We ran r2SCAN on intermetallic MnOs (Pmma) (transition: Néel) and found that its energy of the spin-disordered state relative to the magnetically ordered state is 185 meV per spin, its proportion of spin magnitude preserved under magnetic disorder is 97 % and its pressure difference Δp (magnetically disordered minus ordered) is 0.6 GPa.